Compound & Symmetry & Functional & Electron correlation contribution to the cohesive energy [eV/atom] \\
\hline
AgCd2GaSe4 & I-42m & derived from AFQMC on cohesion (with the RPA's size correction) & 1.26 \\
rock-salt MgSe & Fm-3m & derived from AFQMC on cohesion (with the RPA's size correction) & 1.22 \\
silver cadmium indium selenide (AgCd$_2$InSe$_4$) & I-42m, #121 & derived from AFQMC on cohesion (with the RPA's size correction) & 1.25 \\
AsCs$_3$S$_4$ & I-43m, #217 & derived from AFQMC on cohesion (with the RPA's size correction) & 1.42 \\
cubic BaO$_3$Sn & Pm-3m, #221 & derived from AFQMC on cohesion (with the RPA's size correction) & 2.15 \\
hexagonal LiSbZn & - & derived from AFQMC on cohesion (with the RPA's size correction) & 1.28 \\
CuMg2InS4 & I-42m & derived from AFQMC on cohesion (with the RPA's size correction) & 1.37 \\
CdSTeZn & R3m, #160 & derived from AFQMC on cohesion (with the RPA's size correction) & 1.12 \\
rock-salt SrTe & Fm-3m & derived from AFQMC on cohesion (with the RPA's size correction) & 1.13 \\
N$_3$NaSi$_2$ & Cmc2$_1$, #36 & derived from AFQMC on cohesion (with the RPA's size correction) & 2.04 \\
Bi2O3 & P-3m1 & derived from AFQMC on cohesion (with the RPA's size correction) & 2.89 \\
calcite-type AlBO$_3$ & - & derived from AFQMC on cohesion (with the RPA's size correction) & 1.86 \\